Calculated properties

According to DFT-PBE, hexagonal niobium carbide in P6̄m2 (on the lattice of NbN) has a product of resistivity and electron mean free path in the ab plane of 6.576 10⁻¹⁶ Ω m² and a ρλ product along [001] of 7.416 10⁻¹⁶ Ω m².

According to PET-OMat-S (machine-learned potential), tetragonal magnesium cadmium zinc selenide MgCd₂ZnSe₄ in I4̄ (-2.4% biaxial strain in the (001) plane) has a V/N of 26.9 Å³/atom.